First-principles data

crystal & symmetry & case & method & result \\
\hline
Ca2Bi2O7 & C2/c & (11-1) surface & r2SCAN & surface energy 1.05 J m-2 \\
Gd$_2$S$_3$ & #62 & - & HSE06 & theoretical direct band gap 1.35 eV \\
γ-MnO$_2$ & #12 & - & r2SCAN+U & magnetic moment 0.33 Bohr magnetons per atom \\
GaAgSiS$_4$ & #82 & neutral Ga vacancy, Ga-rich growth conditions & r2SCAN & formation energy 4.73 eV \\